Computed values

Q: What does G₀W₀@HSE06 give for Mg2CdSb2 (Ibca) (start: HSE06)?
A: The minimum direct G0W0 band gap (HSE06 starting point) is 1.48 eV and the Eg^dir − Eg (HSE06+G0W0) is 0.24 eV.

Q: What does r2SCAN give for the Ac2HfS5 (001) surface (Pnma)?
A: The VBM depth below vacuum is 6.2 eV.

Task: estimate the r²SCAN+rVV10 result for SrMg2N2 (P-3m1).
Answer: ρ 3.84 g/cm³, energy relative to competing phases -41 meV/atom and cohesive energy Ec 3.96 eV per atom

Q: What does r2SCAN give for Nb2ReNi9 (C2/m)?
A: The formation energy is -0.2 eV per atom.

Q: What does r2SCAN give for TaPd2 (Immm)?
A: The mean E_vac for a set of vacancies is 2.08 eV.

Task: estimate the r²SCAN+rVV10 result for LiY2AgTe4 (P21).
Answer: calculated Eg 1.1 eV

Q: What does r2SCAN give for CsRhGe (P4/nmm)?
A: The formation energy is -0.4 eV per atom.

Q: What does r2SCAN give for the LiLuTe2 (10-12) surface (P-3m1)?
A: The surface energy γ is 0.4 J m-2.

Q: What does r2SCAN give for Fe3Ni (P4/mmm)?
A: The formation energy is 0.0 eV per atom.

Q: What does r2SCAN give for CuSc2Ti6N7 (P4332)?
A: The volume per atom is 11 Å³ per atom.

Task: estimate the r²SCAN+rVV10 result for the (11-21) surface of SF6 (P-3m1).
Answer: surface energy γ 0.1 J m-2

Task: estimate the r2SCAN result for zircon gadolinium vanadate.
Answer: ρ 5.48 g/cm³, energy relative to competing phases -211 meV/atom and cohesive energy Ec 6.59 eV per atom
When GdVO4 (I41/amd) is measured, the density is 5.47 g/cm³ (single crystal).

Task: estimate the r2SCAN result for Na2NdHSiO4 (I4/mcm) (remark: 4f moments left out).
Answer: net spin moment 0.0 Bohr magnetons per atom

Task: estimate the r2SCAN result for RuGa2Al4 (Cmcm).
Answer: net spin moment 0.0 Bohr magnetons per atom

Q: What does r2SCAN give for the SrZn12 (110) surface (Fm-3c)?
A: The surface energy γ is 1.1 J m-2.

Q: What does r2SCAN give for TaVMo2B4 (Pm)?
A: The volume per atom is 10 Å³ per atom.